Computed values

formula	case	theory	remark	result
amorphous Al2O3 with 7.2 OH per nm²	reaction O-[C4H12NSi]* + Mo(NMe2)4 → O-Mo(NMe2)3* + [C4H12NSi]NMe2 (Mo(NMe2)4 = tetrakis(dimethylamido)molybdenum) at a full inhibitor layer of bis(dimethylamino)dimethylsilane (bound by SiMe2(NMe2)2 + H* → SiC4H12N* + C2H7N; 1.8 per nm²), less one molecule per cell,, 1.11 nm² cell, gas at 10 Pa	transition-state theory on r²SCAN+rVV10	not checked against measurements; from a constrained structure, not a true saddle; its electronic state is in doubt; one patch of a glass that a learned potential made; the slab has a lower form; the true top may be higher; with estimated vibrations	base-10 logarithm of the per-site net rate in s⁻¹ at 150 °C, assuming no competing reactions -18.0; base-10 logarithm of the per-site net rate in s⁻¹ at 250 °C, assuming no competing reactions -15.6; base-10 logarithm of the per-site net rate in s⁻¹ at 350 °C, assuming no competing reactions -14.0
bixbyite scandium oxide	Sc-site P, Wyckoff 8a site with 6 O neighbours, mean distance 2.12 Å, chemical potentials set to the elemental phases	r²SCAN with HSE06 band edges	not checked against measurements	defect formation energy at mid-gap 6.07 eV; most stable charge state with the Fermi level at midgap 2 e
GaF₃ (011̄2) facet at its site of sixfold coordination	reaction GaCl* + F* + HCl(g) → GaCl2* + HF(g) at a top Ga atom (originally bonded to 6 F), 2.01 nm² supercell	RPBE//r²SCAN+rVV10	not checked against measurements; a state may be metastable	energy change on ligand uptake 0.50 eV
reactant complex of the gas-phase protolysis Ru(EtCp)(dmpd) + HCl → Ru(EtCp)Cl + Hdmpd	singlet; Hdmpd: 2,4-dimethyl-1,3-pentadiene, dmpd: 2,4-dimethylpentadienyl	PW6B95-D3(BJ)//ωB97X-D3(BJ)	not checked against measurements	enthalpy relative to the separated reactants at 298 K -32.7 kJ mol⁻¹
Mo(N(CH3)2)4 adsorbed on Mo(110) precovered with 11.4 H per nm²	supercell area of 1.75 nm²	r²SCAN+rVV10//rev-vdW-DF2	the same calculation in rev-vdW-DF2 missed its lab check on clean surfaces	adsorption energy (negative values indicate binding) -3.31 eV
Ta(NH)I₄_ad on N-term. ε-TaN(101̄1)	-	RPBE//rev-vdW-DF2	the same calculation in rev-vdW-DF2 missed its lab check	formation energy relative to Ta(s), HI(g), NH₃(g) and H₂(g) -6.51 eV
bare (0001)-oriented ruthenium surface	C atom (in C3H7Cl2Si; bonded to 3 H and C) of reacted Si(nPr)Cl3 (split into C3H7Cl2Si (on Ru) and Cl (on Ru)), coverage = 0.99/nm2	RPBE ΔSCF on r²SCAN+rVV10 geometries	not checked against measurements; other products may be lower; the hole is probably overscreened in this small cell; a charge-transfer final state, so the main line may lie higher	core-level C 1s binding-energy shift (relative to C bonded to 3 H and C in gaseous Si(nPr)Cl3, after adding the adsorbate-free surface's work function) -0.87 eV
non-crystalline In–Ga–Zn oxide with [In]:[Ga]:[Zn] = 3:1:1	O atom (bonded to 1 In, 1 Ga and 1 Zn at 1.83 to 2.10 Å), non-defective cell, melt-quench realization 1	r²SCAN with semicore states	such values missed their lab check; a learned potential made the glass	¹⁷O quadrupole coupling constant (C_Q) 4.34 MHz
reduced-density amorphous InGaZnO₄ (ρ = 5.24 g cm⁻³)	H atom (of a hydroxyl; nearest O at 0.968 and 2.02 Å; its O has Ga at 1.87 Å (which has 4 O), Zn at 2.01 Å (5 O)) at interstitial H (charge -1; as a hydroxyl; nearest metals Ga at 2.4 Å, Zn at 2.5 Å, Ga at 2.6 Å, Zn at 2.6 Å and Zn at 3.0 Å)	HSE06 on r²SCAN geometries	such values missed their lab check, which had only other elements; a learned potential made the glass; metals trap two of the electrons, and in HSE06 such forms are almost never as stable as charge +1; includes a lasting rearrangement of the glass	quadrupolar coupling C_Q(²H) 0.282 MHz; quadrupolar asymmetry 0.06
gaseous TaI4⁻	triplet, anion of: tantalum tetraiodide	ωB97M-V//ωB97X-D3(BJ)	the singlet is spin-contaminated, so the true gap is probably about twice this	Eel(S = 0) − Eel(S = 1) 0.29 eV
wurtzite-type ZnO	(0001) film, εxx = εyy = -1%	r²SCAN+rVV10	not checked against measurements	open-circuit longitudinal sound velocity along the c axis 6.70 km s⁻¹
bare (111)-oriented copper surface	ordered monolayer of the alcohol C12H26O (R-OH → RO* + ½ H2, R = dodecyl), coverage 3.64 molecules nm⁻², 1 per surface cell	rev-vdW-DF2	this kind of calculation missed its lab check; such changes were mostly too negative	ΔΦ -1.51 eV